Task: estimate the DFT (r2SCAN) result for the (0001) surface of MoRu3 [P63/mmc].
Answer: work function 4.61 eV

Task: estimate the DFT (r2SCAN) result for the (100) face of monoclinic Nd2NiRu [No. 11] (non-spin-polarized).
Answer: work function 2.64 eV

Q: What does DFT (r2SCAN) give for the (221) face of cubic Mn3Sn [No. 221]?
A: The work function is 4.02 eV.

Task: estimate the DFT (r2SCAN) result for the (001) surface of Cs4K2Au [I4/mmm].
Answer: work function 1.89 eV